a shorted capacitor of wurtzite GaN (0001) between N-ended MoN(0001) electrodes, 8 cation planes thick, NiAs-type MoN strained to fit the film, abrupt single-domain model by PBEsol in Quantum ESPRESSO on r2SCAN+rVV10 geometries (remark: not checked against measurements; an electrode reconstructed; carriers spilled into the film in r2SCAN+rVV10, so barriers and fields reflect a pinned band edge, not the interface) -> normal component of the electric field within the film (negative if directed against the polarisation) 11.7 MV/cm
WN/o-Hf₀.₅Zr₀.₅O₂/WN stack in short circuit ((111)-oriented Pca2_1 film, N-terminated (0001) electrodes), monodomain ordered-alloy ferroelectric 6 cation layers thick, NiAs-type WN constrained to its in-plane lattice, abrupt interfaces, polarization with respect to Fm-3m fluorite by PBEsol on r2SCAN+rVV10 geometries (remark: not checked against measurements; an electrode reconstructed) -> normal component of the electric field within the film (negative if directed against the polarisation) 3.7 MV/cm
polar o-phase (Pca21) HfO₂ (001) layer between two grounded Si-terminated CoSi₂ (001) contacts, 8-cation-plane slab, CoSi₂ in the fluorite structure epitaxially strained to the slab, atomically abrupt contacts, no domain walls, zero of polarization at cubic fluorite by PBEsol on r2SCAN+rVV10 geometries (remark: not checked against measurements; the electrode is strained by up to 5.6%) -> normal component of the electric field within the film (negative if directed against the polarisation) -0.5 MV/cm
short-circuited W(110)/Hf₀.₅Zr₀.₅O₂(001)/W(110) capacitor with a polar Pca2_1 film, 8 cation planes thick, ordered alloy, bcc W strained to fit the film, abrupt single-domain model, polarization counted from cubic fluorite, with W in place of all the outermost cations and 1 O added for each outermost cation at its top interface, polarized away from the top interface by TASK on r2SCAN+rVV10 geometries (remark: not checked against measurements; the film became distorted at an interface) -> normal component of the electric field within the film (negative if directed against the polarisation) -2.0 MV/cm
short-circuited Ru(0001)/Hf₀.₅Zr₀.₅O₂(111)/Ru(0001) capacitor with a polar Pca2_1 film, 6 cation planes thick, ordered alloy, hcp Ru strained to fit the film, abrupt single-domain model, polarization counted from cubic fluorite, with Al in place of all the outermost cations and 1/2 O removed for each outermost cation at its top interface, polarized toward the top interface by RPBE on r2SCAN+rVV10 geometries (remark: not checked against measurements) -> normal component of the electric field within the film (negative if directed against the polarisation) 0.2 MV/cm
short-circuited TiN(111)/Al₀.₆₇Sc₀.₃₃N(0001)/TiN(111) capacitor with a wurtzite film and Ti-terminated electrodes, 8 cation planes thick, ordered alloy with zigzag chains of the rarer cation, rock-salt TiN strained to fit the film, abrupt single-domain model, with 1 N added for each outermost cation at its top interface, polarized away from the top interface by RPBE on r2SCAN+rVV10 geometries (remark: not checked against measurements; the electrode is strained by up to 5.6%; an electrode reconstructed) -> normal component of the electric field within the film (negative if directed against the polarisation) -2.6 MV/cm
short-circuited metal-ferroelectric-metal capacitor of P4mm KNbO₃(001) with SrO-terminated SrIrO₃(001) as the metal, abrupt interfaces, cubic-phase perovskite SrIrO₃ strained to match a single-domain, NbO₂-terminated film of 17 cation planes by r2SCAN+rVV10 (remark: not checked against measurements; sensitive to the k-mesh; carriers spilled into the film in r2SCAN+rVV10, so barriers and fields reflect a pinned band edge, not the interface) -> normal component of the electric field within the film (negative if directed against the polarisation) -1.8 MV/cm
MFM capacitor of tetragonal (P4mm) BaTiO₃ (001) with its TiC(001) top and bottom electrodes shorted, 16 cation planes thick, ending in TiO2 below and BaO above, rock-salt TiC strained to fit the film, abrupt single-domain model, polarized toward the top interface by LDA on r2SCAN+rVV10 geometries (remark: not checked against measurements; the electrode is strained by up to 8.2%; a band edge may be pinned at the Fermi level) -> normal component of the electric field within the film (negative if directed against the polarisation) -1.6 MV/cm